Computed values

compound & system & theory & remark & result \\
\hline
gallium(III) antimonide (GaSb) & Ga-site Cu ($\mathrm{Cu_{Ga}}$), q = -2, n$_{def}$ = 1 × 10²⁰ cm⁻³, no scattering by free carriers & PBEsol (partly with r2SCAN force constants) + T-matrix and Boltzmann transport & the same calculation in r2SCAN missed its lab check on dopants that give free carriers; the host's gap nearly or wholly closes in this functional & phonon thermal conductivity at 300 K with the defect's mass mismatch but unchanged force constants 29.8 W/(m K) \\
interstitial F at the coincidence interface of B20 CoSi(001) with TiN(001) & interfacial solute density of one atom per 0.77 nm², 4:9 surface cells in coincidence at 0°, TiN side strained by -2.4% and -2.4% & r²SCAN & this method missed its lab check; an idealized interface, with no sites tried inside the TiN; r2SCAN probably overstates its magnetism; may not be fully relaxed; the host has moments that may be an artifact; the interface was relaxed in a higher electronic state & Rice-Wang change in work of separation per solute atom, solute on the TiN fracture surface (negative if embrittling) -2.55 eV; shift in the work of separation per unit interface area due to segregation, for cleavage leaving the solute on TiN -0.53 J/m² \\